Calculated properties

At the the study of a defect (r2SCAN+rVV10, along one configuration coordinate) level, a substitutional arsenic impurity at the oxygen site (AsO) in BiCoC3O3 (I41/amd, no. 141) shows a FWHM of the defect emission band at 300 K of 0.33 eV and a defect Huang-Rhys factor S of 2.7. According to hybrid DFT (HSE06), Pb2B2O5 (P1, no. 1) has a theoretical Eg of 3.8 eV. At the hybrid DFT (HSE06) level, SrHf4N6 (Cmcm, no. 63) shows a theoretical smallest direct band-gap energy Eg,dir of 1.35 eV and a theoretical Eg (with SOC) of 1.34 eV. According to DFT (r2SCAN), SrLaCuSe3 (Pnma, no. 62) has a density ρ of 5.47 g/cm³, an energy relative to competing phases of 7 meV per atom and a cohesive energy Ec of 4.70 eV atom⁻¹. According to G0W0 with spin-orbit coupling, HgZn3S4 (Pmn21, no. 31) has a theoretical Eg of 2.6 eV. At the DFT (r2SCAN) level, the (100) surface of K2MnSe2 (Ibam) shows a specific surface energy of 0.3 J/m2. At the hybrid DFT (HSE06) level, RhBO3 (R-3c) shows a magnetization M of 0.0 μ_B/atom. At the DFT (r2SCAN) level, TlMgF3 (P63/mmc, no. 194) shows a formation energy from the elements of -3.1 eV atom⁻¹.